Simulation summary

tetragonal BaO2 by Meep, on r2SCAN with the gap of HSE06 → extinction ratio of the wire-grid polariser at a wavelength of 193 nm 1.3 dB, wire-grid polarizer transmittance at 193 nm 89 %
C20H56Br (space group Cmm2, no. 35) by r2SCAN+rVV10 → ΔH_f -0.2 eV atom⁻¹
ScZrP2 (space group P63/mmc), spin-orbit: if heavy by phonons alone in r2SCAN, at 300 K → r2SCAN electron-phonon resistivity at 300 K, SOC-corrected where applicable 39.61 μΩ-cm, electron mean free path λ (300 K) 6.7 nm
ScCuAl4 (space group P4/mmm), (116) surface by r²SCAN → surface energy γ 1.2 J m-2
NbMoSi4 (space group P4/mmm) by Meep, on r2SCAN → extinction ratio of the wire-grid polariser at a wavelength of 365 nm 57.2 dB, wire-grid polarizer transmittance at 365 nm 57 %
(010) BaNi3P8 surface (space group Cmcm, no. 63), spin polarization neglected by r²SCAN → surface energy γ 0.5 J m-2
VS2 (space group I-4m2) by r²SCAN → largest atomic magnetic moment 1.04 μ_B, magnetization 0.21 T, magnitude of the spin polarisation P at the Fermi energy 100 %, energy change from FM to the most stable non-FM ordering 25 meV per magnetic atom
ZnNi3O7 (space group R-3) by r2SCAN+U → mass per unit volume 5.32 g/cm^3, decomposition energy ΔE_d (compound minus competing phases) 118 meV/atom
In2SnSe3 (space group P-3m1, no. 164) by r2SCAN+rVV10 → volume 25 A^3/atom
WPt3 (space group P6_3/mmc, no. 194) by r²SCAN → r2SCAN full-QHA average linear CTE at 300 K 8.2 ppm/°C, fraction of the positive contribution to thermal expansion canceled by modes with negative Grüneisen parameters at 300 K (r2SCAN) 0.00 %, thermally induced film stress on silicon per unit temperature difference (from the r2SCAN expansion coefficient) 2.31 MPa/K
Hg2PtSnSe4 (space group I-4) by HSE06 with spin-orbit coupling → HSE06 band gap including spin–orbit coupling 0.00 eV, HSE06 topological band gap 0.00 eV
CrWO4 (space group Cmmm, no. 65), temperature: 300, mass of: Cr, mass: 184.0 by Boltzmann equation in r2SCAN+U, with Cr's mass set to 184 (remark: without scattering by spins) → directionally averaged κ_L at 300 K from the r2SCAN+U phonon BTE with one element's mass altered 42.57 W/(m·K), κ_L along the highest-κ_L direction with one element's mass modified (BTE, r²SCAN+U, 300 K) 60.88 W/(m·K), lattice thermal conductivity along the least conductive direction at 300 K (BTE, r2SCAN+U, atomic mass of one element modified) 32.42 W/(m·K), max/min anisotropy of κ_lat at 300 K from the r2SCAN+U phonon BTE with mass substitution on one element 1.88, mean lattice thermal conductivity κ_l at 300 K with all elements monoisotopic and one assigned a different mass (Boltzmann transport, r2SCAN with a Hubbard U) 43.45 W/(m·K), lattice thermal conductivity along the a axis at 300 K from the Boltzmann transport equation using r²SCAN+U, with the mass of one element altered 34.40 W/(m·K)
Ca3LaO4 (space group Pm-3m, no. 221) by r²SCAN → width of the transparency window above the lowest plasmon 3.38 eV, width of the photon-energy range with indefinite permittivity 0.00 eV, metric chroma (C*) 68, L* colour parameter 36, a* (redness/greenness) 64, color coordinate b* 24
Ti(NH3)2(CH4)F4·H2O (space group P1, no. 1) by r2SCAN+rVV10 → ΔH_f -1.3 eV atom⁻¹
PaUTi (space group P6/mmm) by r²SCAN → ΔH_f 0.0 eV atom⁻¹
LiIn3Se4 (space group Pm-3m) by r2SCAN with the coupling to phonons → electronic specific heat coefficient γ calculated with r2SCAN 6.13 mJ/(mol K²)
Ta2MoFe (space group Fm-3m), (211) surface by r²SCAN → surface energy γ 3.1 J m-2
Ca3As2O6 (space group R-3, no. 148) by G0W0 with spin-orbit coupling → calculated energy gap 5.8 eV
PdAu3Be4 (space group R3, no. 146) by r2SCAN with the coupling to phonons → electronic specific heat coefficient γ calculated with r2SCAN 8.42 mJ/(mol K²)
PtC2O2Cl2 (space group Pma2) by rev-vdW-DF2 → ΔH_f -0.7 eV atom⁻¹
alpha-GeSe (space group Pnma, no. 62) by r2SCAN+D4 → ΔH_f -0.2 eV atom⁻¹; vs measured: formation enthalpy -50.3 kJ/mol (298.15 K)
ReRu3Si4 (space group Im-3m, no. 229) by r²SCAN → magnetic moment per atom 0.0 μ_B/atom
BaLaZnTl (space group F-43m, no. 216) by r²SCAN → ΔH_f -0.3 eV atom⁻¹
Ta3BC2 (space group P-3m1), spin-orbit: if heavy by the Boltzmann equation for a metal (on r2SCAN's electron-phonon coupling, with PBEsol's spin-orbit correction) → phonon contribution to the electrical resistivity at 300 K 21.63 μΩ-cm, phonon-limited resistivity at 300 K along the most conductive direction (r2SCAN, with any spin-orbit correction) 21.07 μΩ-cm, maximum-to-minimum directional resistivity ratio from r2SCAN with any spin-orbit coupling correction 1.04, electron mean free path λ at 300 K (r2SCAN, with any SOC correction) 4.4 nm, r2SCAN Drude scattering time τ of electrons at 300 K, including any SOC correction 5.3 fs, electrical resistivity of a square nanowire 8 nm wide at 300 K (r2SCAN, with any SOC correction) 33.6 μΩ-cm
Sc2TeO6 (space group P4_2/mnm, no. 136), temperature: 300 by Boltzmann equation in PET-MAD, on a structure that the potential relaxed and DFT didn't → fractional contribution of the wave-like channel to κ_ph at T = 300 K from the BTE using a machine-learning potential (MLP) 2.44 %, four-phonon scattering fraction for heat-carrying phonons at 300 K (BTE, MLIP) 3.8 %, mean free path above which phonons carry half of the heat at 300 K (Boltzmann transport, machine-learned potential) 55.2 nm, κ_L along a at 300 K (MLIP, BTE) 17.92 W/(m·K), MLIP-based phonon thermal conductivity in the b direction at 300 K from Boltzmann transport theory 17.92 W/(m·K), κ_L along c at 300 K (MLIP-BTE) 17.31 W/(m·K)
KSiAsTe (space group Pca21) by r²SCAN → ΔH_f -0.5 eV atom⁻¹
Ge2IrReS2 (space group Pm, no. 6) by r2SCAN+rVV10 → volume 16 A^3/atom
MnNi8 (space group I4/mmm, no. 139), double counting: fixed, bands: r2scan, kelvin: 600 by r2SCAN+DMFT at 600 K with a fixed double counting → resistivity change with the assumed scattering rate scaled by 0.1 41 %, κ_e(600 K) from paramagnetic DMFT 43.2 W/(m·K)
Hf2Co2SnTe (space group P-4m2, no. 115) by r2SCAN+rVV10 → volume 18 A^3/atom
NdClF2 (space group R-3m, no. 166) by HSE06 (remark: 4f levels left out) → calculated energy gap 7.2 eV
Ti3B4C (space group R-3m, no. 166) by phonons alone in r2SCAN, at 300 K → electron mean free path λ at 300 K (r2SCAN) 38.7 nm
Cu2Ge (space group Pnma, no. 62) by r²SCAN → mass per unit volume 8.36 g/cm^3, decomposition energy ΔE_d (compound minus competing phases) 117 meV/atom, cohesive energy E_c 3.77 eV atom⁻¹, electronic DOS g(E_F) 0.29 per eV per atom